RPA@r²SCAN gives Y2CoIr2Ni [C2/m] a formation energy of -0.62 eV/atom.
PBEsol gives Ca3Al3Ge2NbO14 [P321] (on the lattice of Ca3Al3Si2NbO14) an elastic constant C33 of 255.9 GPa, an elastic constant C44 of 44.50 GPa, a Poisson's ratio (Hill average) of 0.362, a longitudinal speed of sound in a polycrystal of 6.491 km/s, a transverse speed of sound in a polycrystal of 3.017 km/s and an elastic Debye temperature of 444.5 K.